According to DFT-r2SCAN, nickel germanide (NiGe) (space group C2/m) has an average DOS within approximately ±0.2 eV of the Fermi level of 0.364 states/eV per atom.